Computed values

With r2SCAN ΔSCF on r2SCAN+rVV10 geometries, we obtain for a surface Zn atom (bonded to H and 3 O; 1.1 Å below the adsorbate-free surface's top heavy atom) beside reacted SiH3(NiPr2) (split into C6H16NSi (on O) and H (on Zn)) on hydroxylated wurtzite ZnO(0001), with 5.6 bridging OH per nm² (coverage 0.92 per nm²) (remark: its lab check passed, but had no case like this; the slab has an unscreened polarization field; other products may be lower) a Zn 2p3/2 XPS shift due to final-state effects, measured from the substrate's own peak of -0.24 eV.